Q: What does RPBE//rev-vdW-DF2 give for the dissociation of adsorbed SiH$_3$CH$_3$ into adsorbed SiH$_2$CH$_3$ and H on CO-precovered Ni/Si-terminated NiSi(111) (8.6 CO/nm²) (in-plane cell area 1.16 nm²) (remark: the surface itself rearranges)?
A: The energy of the transition state relative to the gas-phase reactant is 1.80 eV and the energy of the transition state less that on the clean surface, both relative to the gas is 1.32 eV.